Q: What does GGA-PBEsol give for Sc4Ir7Co (space group C2/m) (+2.4% uniaxial strain along [001])?
A: The density of states N(E) averaged over approximately EF ± 0.4 eV is 0.862 states/eV per atom, the energy relative to the unstrained structure is 8.290 meV atom⁻¹ and the uniaxial tensile stress (negative in compression) is 6.903 GPa.

Task: estimate the GGA-PBE result for TaSi5C5Sn (space group P3) (-3% uniaxial strain parallel to [11-20]).
Answer: density of states N(E) averaged over approximately EF ± 0.4 eV 0.242 states/eV per atom, energy relative to the unstrained structure 6.754 meV atom⁻¹ and uniaxial tensile stress (negative in compression) -5.722 GPa